Calculated properties

Calculations on Sn3Si in P-4m2 (+1.6% uniaxial strain along [110]) with WC yield a strain energy of 1.246 meV per atom and an applied uniaxial stress (σ > 0 for tension) of 0.831 GPa. With PET-MAD-S 1.6 (machine-learned potential), we obtain for HfZr3O8 in I-42m (+2.25% biaxial strain in the (001) plane) a strain energy of 19.62 meV per atom and an avg. in-plane stress (+ = tension) of 12.01 GPa. Calculations on HfTiI<sub>8</sub> in P2, No. 3 ([010] axis strained by +1%, remaining dimensions unchanged) with PBE+D3(BJ) yield a strain energy of 0.160 meV per atom and an applied uniaxial stress (σ > 0 for tension) of 0.196 GPa. Calculations on Mg<sub>2</sub>Zn<sub>2</sub>SeTe<sub>3</sub> in Fmm2, No. 42 (uniaxial [100] strain of -1.5%) with r2SCAN yield a strain energy of 1.179 meV per atom and an applied uniaxial stress (σ > 0 for tension) of -0.849 GPa. Calculations on In<sub>4</sub>SbAs<sub>3</sub> in P3m1, No. 156 (+1.6% (0001) biaxial strain) with TPSS yield a strain energy of 4.382 meV per atom and an avg. in-plane stress (+ = tension) of 1.465 GPa. Calculations on AlGaB<sub>2</sub>N<sub>4</sub> in Amm2, No. 38 (uniaxial [001] strain of +2%) with MACE-MPA-0 (machine-learned potential) yield a strain energy of 2.840 meV per atom and an applied uniaxial stress (σ > 0 for tension) of 5.622 GPa. Calculations on Sr<sub>2</sub>MnO<sub>4</sub> in I4/mmm, No. 139 (strained +1.12% in shear between [100] and [001]) with SevenNet-l3i5 (machine-learned potential) yield a strain energy of 0.291 meV per atom and a shearing stress (τ) of 0.623 GPa. Calculations on In<sub>3</sub>GaAl<sub>2</sub>N<sub>6</sub> in P3m1, No. 156 ([0001] axis strained by -3%, remaining dimensions unchanged) with MACE-MPA-0+D3(BJ) (machine-learned potential) yield a strain energy of 10.20 meV per atom and an applied uniaxial stress (σ > 0 for tension) of -8.271 GPa.